Computed values

Crystal; Space group; Case; Theory; Remark; Result
baddeleyite-type HfO2; -; magnesium dopant on a hafnium site next to a nitrogen dopant on an oxygen site; HSE06; "the host may rearrange around Mg_Hf–N_O(+5); Mg_Hf–N_O(+5) may not be converged"; "metastable transition level ε(5+/4+) measured from the VBM 0.83 eV; metastable transition level ε(5+/4+) measured down from the CBM 4.86 eV"
monoclinic ZrO2; P21/c, no. 14; calcium dopant on a zirconium site next to a missing oxygen atom; r2SCAN; "the host may rearrange around Ca_Zr–v_O(+2); a lower state of Ca_Zr–v_O(+2) may be missing"; metastable transition level ε(2+/+) measured from the VBM 0.40 eV